According to r2SCAN meta-GGA, LiRbNa2S2 (P4mm, #99) has an electron effective mass of 0.35 electron masses. At the r2SCAN meta-GGA level, La2Rh3Au (R-3m, #166) shows a density of states within about 0.2 eV of the Fermi level of 0.624 states/eV per atom, a Drude plasma energy (mean over directions) of 3.664 eV, a Drude plasma energy (in the basal plane) of 3.663 eV, a Drude plasma energy (along c) of 3.667 eV, a resistivity times mean free path, ρλ (mean over directions) of 14.90 10⁻¹⁶ Ω m² and a resistivity times mean free path, ρλ (in the basal plane) of 14.70 10⁻¹⁶ Ω m².